DFT results

hydroxylated monoclinic HfO2(-111), with 2.3 terminal OH and 2.3 bridging OH per nm², surface Hf atom (bonded to 6 O, and to N of the adsorbate; 1.6 Å below the adsorbate-free surface's top heavy atom) beside the adsorbed product of the step O-H* + SiMe2(NMe2)2 → O-SiMe2(NMe2)* + HNMe2, coverage 0.76 per nm²; HSE06 ΔSCF on r2SCAN+rVV10 geometries (remark: its lab check passed, but had no case like this; its calibration, in a metal, may not carry over; the product may have lower forms; less sure for a transition metal in a compound); EB(Hf 4f7/2) (adsorbate-free surface E_vac = 0, calibrated to one experimental line): 21.52 eV